DFT results

LuBS₃ (space group R3̄c) by PET-OMAD-S (machine-learned potential) → B0 63 GPa